Computed values

* hydroxylated wurtzite ZnO(10-10), with 3.0 terminal OH, 3.0 bridging OH and 3.0 H2O per nm², surface O atom (bonded to 3 Zn, and to Zn of the adsorbate; 1.6 Å below the adsorbate-free surface's top heavy atom) beside the adsorbed product of the step O-H* + ZnEt2 → O-ZnEt* + C2H6, coverage 0.75 per nm²: r2SCAN+rVV10 (remark: the product may have lower forms) length of the shortest oxygen–zinc bond 1.98 Å, d_max(O–Zn) 1.99 Å, substrate–adsorbate bond distance d(O–Zn) 1.92 Å